First-principles data

Formula	System	Functional	Remark	Result
a Ga dangling bond (backed by three N) with added Cl near the interface of Si3N4 on the polar faces of Al0.25Ga0.75N	0.6 Å into the Al0.25Ga0.75N from interface 1, the metal face, (0001), of Al0.25Ga0.75N against Si3N4	TASK	one site in one model; a metastable level in HSE06; the glass itself may hold the carrier; a lower structure may be missing; the passivant also bonds to other atoms; the carrier is trapped on other atoms nearby; the same calculation in HSE06 missed its lab check	(+1/0) charge transition level above the VBM of Al₀.₂₅Ga₀.₇₅N 0.38 eV
near-interface V_Al, SiO₂ on the polar faces of Al₀.₂₅Ga₀.₇₅N	depth 3.9 Å in Al₀.₂₅Ga₀.₇₅N, interface 2 = N-polar (000-1) Al₀.₂₅Ga₀.₇₅N meeting SiO₂, 4 N nearest neighbours	TASK	one site in one model; not converged with the cell's size; the same calculation in HSE06 missed its lab check	(0/-2) charge transition level above the VBM of Al₀.₂₅Ga₀.₇₅N 1.15 eV